3C-silicon carbide [F4̄3m], at 12 GPa by HSE06@PBE => computed electronic band gap 2.25 eV; vs experiment: SiC (3C, F-43m) at ambient pressure: band gap 2.2 eV (298 K)
Ge1 Si1 [Pmc2₁] by HSE06@PBE => computed electronic band gap 1.08 eV; vs experiment: Si0.5Ge0.5 (alloy, amorphous): optical gap 1.45 eV (film, hydrogenated a-Si,Ge:H, about 50 at.% Ge, glow discharge, Tauc plot)
germania (GeO₂) [I4₁/amd] by LDA => computed electronic band gap 2.30 eV; vs experiment: GeO2 (rutile, P42/mnm): band gap 4.68 eV
Al1 In3 N6 Sc2 [Pm], -2% uniaxial strain along [100] by r2SCAN => computed electronic band gap 2.15 eV